First-principles data

[GGA-PBEsol] NH2-terminated α-cristobalite SiO2(101) (4.9 NH2/nm²), band of the rock of NH2 bonded to Si (mixed with the Si-N stretch of NH2 bonded to Si; motion of the slab's own bonds; 8 modes per cell) at the reacting site before the step N-H* + HfCl4 → N-HfCl3* + HCl, 1.6 nm² cell (remark: not checked against measurements; one of several forms of this termination): I_IR per cell (E ⊥ surface) = 96 km/mol
[LAK on r2SCAN geometries] amorphous InGaZnO_x (In/Ga/Zn molar ratio 1/4/1), O atom (neighbours Ga at 1.84 Å (which has 4 O), Ga at 1.86 Å (4 O), Zn at 2.08 Å (5 O); 2.91 Å from the defect) at an O vacancy (charge +1; the missing O was bonded to 3 Ga and 1 Zn; nearest metals Ga at 1.7 Å, Ga at 2.0 Å, Ga at 2.4 Å, Zn at 2.6 Å and Ga at 3.6 Å) (remark: a learned potential made the glass; this form is never the stable one in HSE06): s-projected atomic spin population (PAW sphere) = 0.004 electrons, n_p↑ − n_p↓ within the atomic PAW sphere = 0.054 electrons
[a collision-limit estimate on CCSD(T)//PBE0-D3(BJ) with Lindemann falloff] gas-phase reaction Rh(Me-amd)(CO)2 → Rh(Me-amd)(CO) + CO, Me-amd: N,N'-dimethylacetamidinate (remark: not checked against measurements): common logarithm of an upper bound to k in s⁻¹ at 300 °C, N2 bath gas at 100 Pa = -1.4
[rev-vdW-DF2] hydroxylated (-111) face of monoclinic-phase HfO2 with singly coordinated OH at 2.3 nm⁻² and bridging OH at 2.3 nm⁻², band of the skeletal bend at CH bonded to two C (mixed with the C-C stretch of CH bonded to two C; bend of CH bonded to two C; the highest in wavenumber of 3 such; one mode per cell) at the reacting site after the step OH* + aniline → NHPh* + H2O, 1.3 nm² cell (remark: not checked against measurements; the product may have lower forms): I_IR per cell (E ⊥ surface) = 1.9 km/mol
[r2SCAN with half a core hole] low-density amorphous structure of InGaZnO4 at 5.53 grams per cubic centimetre, O atom (neighbours Ga at 1.85 Å (which has 4 O), Zn at 1.94 Å (5 O), In at 2.13 Å (6 O)), defect-free, quenched sample 1, 1 eV broadening, energy scale calibrated to ZnO's measured peak (remark: such values missed their lab check; a learned potential made the glass): X-ray absorption onset E_onset at the O K edge (0.25 Mb criterion) = 531.70 eV, center of mass of the O K-edge XAS spectrum between 528 and 548 eV = 538.61 eV, O K-edge XANES peak energy (peak 1 of 2) = 534.6 eV, O K-edge XAS peak position (peak 2 of 2) = 538.2 eV
[harmonic transition-state theory on rev-vdW-DF2] Langmuir–Hinshelwood step cyclo[CCH2CH2CCHCH2CH2CH](a) + O(a) → cyclo[CCCH2CH2CCHCH2CH2](a) + OH(a) over Ir(211) (remark: this method missed its lab check on barriers; a much lower path may exist): log₁₀(k_1/s⁻¹), forward step, per site with θ = 1 for each adsorbed reactant, T = 200 °C = -4.5, log₁₀(k_1/s⁻¹), forward step, per site with θ = 1 for each adsorbed reactant, T = 300 °C = -1.4, log₁₀(k_1/s⁻¹), forward step, per site with θ = 1 for each adsorbed reactant, T = 400 °C = 0.7, common logarithm of the rate constant of the back reaction in s⁻¹ per site, at 300 °C and unit coverages = -6.7
[r²SCAN] amorphous InGaZnO_x (In/Ga/Zn molar ratio 1/3/2), O atom (neighbours Ga at 1.84 Å (which has 4 O), Ga at 1.88 Å (3 O), Zn at 2.00 Å (4 O); 2.92 Å from the defect) at an O vacancy (charge +1; the missing O was bonded to 2 Ga and 2 Zn; nearest metals Zn at 1.6 Å, Ga at 1.8 Å, Ga at 2.3 Å, Zn at 2.4 Å and Ga at 3.4 Å) (remark: not checked against measurements; a learned potential made the glass; this form is never the stable one in HSE06): isotropic ¹⁷O hyperfine constant a_iso = -57.3 MHz, smallest-magnitude principal value of the ¹⁷O hyperfine tensor = -46.7 MHz, intermediate-magnitude principal component of the oxygen-17 hyperfine interaction = -47.0 MHz, ¹⁷O hyperfine principal value (largest in magnitude) = -78.3 MHz
[r2SCAN ΔSCF on r2SCAN+rVV10 geometries] clean Mo(110), Al atom (bonded to 4 Mo of the surface) of the adsorbed product of the step AlMe* → Al* + Me* (earlier: AlMe3 monomer dissociates at its bond to Me, then the fragment gives Me to the face), coverage 0.89 per nm² (remark: not checked against measurements; the product may have lower forms): core-level Al 2p3/2 binding-energy shift (relative to Al bonded to 3 C in gaseous AlMe3, after adding the adsorbate-free surface's work function) = -3.00 eV, initial-state part of the Al 2p3/2 shift (relative to Al bonded to 3 C in gaseous AlMe3, after adding the adsorbate-free surface's work function) = 1.17 eV, final-state (screening) part of the Al 2p3/2 shift (relative to Al bonded to 3 C in gaseous AlMe3, after adding the adsorbate-free surface's work function) = -4.17 eV
[r2SCAN+rVV10] (2×1)-reconstructed Si(100) surface with each dimer atom capped by one Cl, N atom (in C8H24N4Zr; bonded to 2 C and Zr; one of 3 alike) of reacted Zr(NMe2)4 (split into C6H18ClN3Zr (with Cl from the slab, with no bond to the surface) and C2H6N (on Si)), coverage 0.85 per nm² (remark: other products may be lower): N–C bond length = 1.45 Å, N–Zr bond length = 2.04 Å, vertical position with respect to the top non-H surface atom prior to adsorption = 2.8 Å
[B2GP-PLYP-D3(BJ)//ωB97X-D3(BJ)] the gas-phase dissociation SbBr3 → SbBr2 + Br (remark: not checked against measurements): dissociation energy at 0 K = 2.74 eV
[r²SCAN] β-silicon carbide, diffusion of Si-site Ge via Si vacancies, path: the lowest for long-range travel, charge 0 (remark: not checked against measurements): lowest principal value of the migration dipole tensor, P_saddle − ⟨P_ground⟩ with the ground state averaged over its orientations (positive when it dilates the lattice) = 4.2 eV, ΔP_2 (ΔP_1 ≤ ΔP_2 ≤ ΔP_3), principal values of the saddle-point elastic dipole minus the orientation-averaged ground-state dipole, positive = expansive = 11.6 eV, maximum eigenvalue of the elastic dipole difference P_saddle − ⟨P_gs⟩, with ⟨ ⟩ the average over orientations (positive = expansive) = 29.8 eV
[harmonic transition-state theory on RPBE//rev-vdW-DF2] elementary step SiH2OH* → SiHOH* + H* on Si-terminated MoSi2(10-11) (hexagonal phase) (remark: the surface itself rearranges; no saddle was found on the path): log10 k_f(200 °C) in s⁻¹ = 13.0, log10 k_f(300 °C) in s⁻¹ = 13.1, log10 k_f(400 °C) in s⁻¹ = 13.1
[r²SCAN] P_Al at the RhAl(110)/α-quartz SiO2(0001) coincidence interface with O-terminated SiO2, one solute atom per 1.25 nm², matched at 10:6 surface cells, rotated by 0°, SiO2 strained by 0.9% and -1.1% (remark: this method missed its lab check; an idealized interface, with no sites tried inside the SiO2; the partner has distorted; the conductor would break within itself first; the fracture surfaces are metastable; the bare oxygen-rich face may have a lower form): free-surface minus interface segregation energy per solute atom (Rice-Wang, negative = embrittling), with the solute on the RhAl fracture surface = -1.86 eV, change in Griffith work of interfacial separation due to the solute, per unit area, solute on the RhAl free surface after cleavage = -0.24 J m-2
[r2SCAN+rVV10] one Cs atom on free-standing monolayer 1H-MoS2 with a 21.8° tilt boundary of pentagons and heptagons, with Mo-Mo bonds (remark: this method missed its lab check): −ΔE_ads at the most stable site, relative to the free atom = 3.64 eV, relative energy of the permeation transition state (reference: isolated atom) = 4.56 eV, adsorption energy at the most stable site relative to bulk Cs, negative if more stable than the bulk = -2.86 eV, ΔE_TS for passing through the sheet (ref. bulk Cs) = 5.33 eV, energy at the most stable site relative to an adatom on the pristine sheet = -1.46 eV, transition-state energy for passing through the sheet, relative to an adatom on the pristine sheet = 6.73 eV
[RPBE] Co [P63/mmc], O migration by the interstitial mechanism, ferromagnetic, at the highest saddle for diffusion in three dimensions, O next to 4 Co (remark: rough, from a coarse k-mesh): relaxation volume ΔV_rel = 12.1 Å^3
[PBE0-D3(BJ)//ωB97X-D3(BJ)] gas-phase DEA reaction AlH(OH) + e⁻ → Al(OH) + H⁻ (remark: not checked against measurements): thermodynamic energy threshold E_thr at 0 K = 0.93 eV